First-principles data

At the PBEsol level, the (210) surface of HfSb (space group P213) shows a WF of 4.34 eV.

At the r2SCAN level, the (10-1) face of NbV$_{5}$C$_{3}$ (space group C2/m, monoclinic) shows a WF of 3.34 eV.

At the r2SCAN level, the (10-11) face of Y$_{2}$Fe$_{3}$Ru (space group R-3m, rhombohedral) shows a WF of 2.87 eV.

At the r2SCAN level, the (20-1) surface of Li4Mn3Ga2Te9 (space group C2) shows a WF of 5.32 eV.

At the r2SCAN+rVV10 level, the (10-1) face of SnTeSe (space group P2$_{1}$/m, monoclinic) shows a WF of 4.74 eV.

According to r2SCAN, the (311) face of ZrNi$_{2}$ (space group Fd-3m, cubic) (spin polarization neglected) has a WF of 4.08 eV.

According to r2SCAN+rVV10, the (211) face of VCo (space group Pm-3m, cubic) has a WF of 4.18 eV.

At the r2SCAN level, the (31-2) face of FeSi (space group C2/m, monoclinic) shows a WF of 4.70 eV.

At the r2SCAN level, the (10-11) face of Mn$_{4}$Co$_{4}$Ni (space group P-3m1, trigonal) shows a WF of 3.85 eV.

At the PBEsol level, the (10-11) face of Mg$_{3}$Co$_{2}$Ru (space group P-3m1, trigonal) shows a WF of 3.52 eV.

According to r2SCAN, the (101) face of ZrMoN$_{2}$ (space group Pnma, orthorhombic) has a WF of 3.51 eV.

At the r2SCAN level, the (11-21) face of β-Nb$_{2}$C (space group P-31m, trigonal) shows a WF of 4.30 eV.

At the r2SCAN level, the (11-20) face of Co$_{2}$Ga$_{3}$ (space group P-3m1, trigonal) shows a WF of 4.53 eV.

According to r2SCAN, the (10-12) face of U$_{2}$Ir$_{3}$Zn (space group P6$_{3}$/mmc, hexagonal) has a WF of 3.17 eV.

At the r2SCAN level, the (201) face of V$_{5}$CrGa$_{3}$N$_{3}$ (space group C2/m, monoclinic) shows a WF of 4.31 eV.

According to r2SCAN, the (210) surface of MnCoB (space group Pnma) has a WF of 4.79 eV.

According to r2SCAN, the (201) face of B20 CoSi (space group P2$_{1}$3, cubic) (spin polarization neglected) has a WF of 4.89 eV. As measured, CoSi (P213) has a work function of 4.87 eV (polycrystal).

According to r2SCAN, the (01-11) surface of TiVAs2 (space group P-3m1) has a WF of 4.66 eV.

According to r2SCAN, the (001) face of PbZr$_{2}$O$_{2}$ (space group I4/mmm, tetragonal) has a WF of 5.14 eV.

According to r2SCAN, the (100) face of MgNiAs (space group Pnma, orthorhombic) (spin polarization neglected) has a WF of 3.07 eV.

At the r2SCAN level, the (210) face of B2 FeCo (space group Pm-3m, cubic) shows a WF of 4.34 eV.

According to r2SCAN, a (105)-oriented surface of YMn₂Si₂ (space group I4/mmm) has a WF of 3.62 eV.

According to r2SCAN, the (10-11) face of D019 WCo$_{3}$ has a WF of 4.67 eV.

At the r2SCAN level, the (111) face of TaRu$_{3}$B (space group Pm-3m, cubic) shows a WF of 5.23 eV.

According to r2SCAN, the (102) face of MnFe (space group P4/nmm, tetragonal) has a WF of 4.37 eV.

At the r2SCAN level, the (201) face of ZrNb$_{5}$C$_{5}$ (space group C2/m, monoclinic) shows a WF of 3.34 eV.

At the r2SCAN+rVV10 level, the (201) face of YCuAu$_{2}$ (space group Pmmn, orthorhombic) shows a WF of 4.04 eV.

At the r2SCAN level, the (201) surface of MnFeSi2 (space group P21) shows a WF of 4.72 eV.

At the r2SCAN level, the (10-10) face of Fe$_{7}$B$_{3}$ (space group P6$_{3}$mc, hexagonal) shows a WF of 4.17 eV.

At the r2SCAN level, the (31-2) surface of FePd6Au (space group C2/m) shows a WF of 5.04 eV.

According to r2SCAN, the (10-12) face of MnFeAl (space group P6$_{3}$/mmc, hexagonal) has a WF of 4.28 eV.

According to r2SCAN, the (102) face of FeNi$_{5}$Ge$_{2}$ (space group I4$_{1}$/amd, tetragonal) has a WF of 4.84 eV.